Calculated properties

monoclinic zirconium dioxide (space group P21/c), Zn(Zr) center, charge -1, spin 1/2, about C1 symmetry, nucleus: Zn with 3 O at 2.00 to 2.05 Å, part of the defect, 2.6 Å from the atom with the most spin by hybrid DFT (HSE06) (remark: this charge is never the stable one; the isotropic part lacks core polarization) -> ⁶⁷Zn A-tensor principal value closest to zero -10.5 MHz, intermediate-magnitude principal value of the ⁶⁷Zn hyperfine tensor -12.7 MHz, ⁶⁷Zn A-tensor principal value (largest by magnitude) -14.2 MHz
corundum (aluminum oxide), (Zn(Al)–Y(Al)) defect complex, charge +2, spin 3/2, about C1 symmetry, nucleus: Zn with 4 O at 1.88 to 2.05 Å, part of the defect, 2.49 Å from the atom with the most spin by hybrid DFT (HSE06) (remark: the ground state is unsure; the isotropic part lacks core polarization) -> ⁶⁷Zn A-tensor principal value closest to zero -8.15 MHz, intermediate-magnitude principal value of the ⁶⁷Zn hyperfine tensor -8.50 MHz, ⁶⁷Zn A-tensor principal value (largest by magnitude) -10.1 MHz
B4 zinc(II) oxide, (Li(i)–Cu(Zn)) defect complex, charge +1, spin 1/2, about C1 symmetry, nucleus: Zn with 4 O at 1.90 to 2.03 Å and 1 Li at 2.42 Å, 3.49 Å from the atom with the most spin by hybrid DFT (HSE06) (remark: the isotropic part lacks core polarization) -> ⁶⁷Zn A-tensor principal value closest to zero -1.84 MHz, intermediate-magnitude principal value of the ⁶⁷Zn hyperfine tensor -2.06 MHz, ⁶⁷Zn A-tensor principal value (largest by magnitude) -2.39 MHz
wurtzite gallium(III) nitride (space group P63mc), (Zn(Ga)–B(Ga)) defect complex, charge 0, spin 1/2, about C1 symmetry, nucleus: Zn with 4 N at 2.01 to 2.14 Å, part of the defect, 3.83 Å from the atom with the most spin by hybrid DFT (HSE06) (remark: the isotropic part lacks core polarization) -> ⁶⁷Zn A-tensor principal value closest to zero -0.18 MHz, intermediate-magnitude principal value of the ⁶⁷Zn hyperfine tensor -0.38 MHz, ⁶⁷Zn A-tensor principal value (largest by magnitude) -0.46 MHz
β-gallium(III) oxide, (Zn(Ga)–Fe(Ga)) defect complex, charge -1, spin 5/2, on the Ga site with 4 O at a mean 1.84 Å and the Ga site with 6 O at a mean 2.00 Å, about C1 symmetry, nucleus: Zn with 4 O at 1.92 to 1.96 Å, part of the defect, 3.27 Å from the atom with the most spin by hybrid DFT (HSE06) (remark: the isotropic part lacks core polarization) -> ⁶⁷Zn A-tensor principal value closest to zero 0.58 MHz, intermediate-magnitude principal value of the ⁶⁷Zn hyperfine tensor 0.73 MHz, ⁶⁷Zn A-tensor principal value (largest by magnitude) 1.41 MHz